Formula	Space group	System	Method	Remark	Result
Nb-W-Mo compound NbW5Mo	#42	-	PET-MAD-S 1.6 (machine-learned potential)	-	lowest optical phonon frequency at Γ (imaginary shown as negative) 48.11 1/cm
Sr2FeZnO6 (strontium iron zinc oxide)	#225	under 6 GPa	r²SCAN	-	DOS near EF (about ±0.2 eV) 0.422 states/eV per atom; spin polarisation near the Fermi level -87.59 %; maximum local spin moment 2.468 Bohr magnetons
Mg2GeO4	#122	-	MACE-MPA-0 (machine-learned potential)	-	formation energy from the elements -2.45 eV atom⁻¹
RbTiBr3 (rubidium titanium bromide)	#194	-0.8% isotropic strain within the (11-20) plane	GGA-PBEsol	doubtful	spin polarisation near the Fermi level 75.59 %